We ran r2SCAN meta-GGA on vacancy-mediated migration of Rh in NbSi₂ (niobium silicide) (space group P6₂22) (substituting for Si, as a complex with a vacant Si site) (remark: this method missed its lab check) and found that its activation energy of diffusion at a fixed vacancy concentration is 0.48 eV.